Task: estimate the DFT-LDA result for ordered Mg$_{0.6}$Hg$_{0.4}$Te in #160.
Answer: theoretical E$_{gap}$ 0.42 eV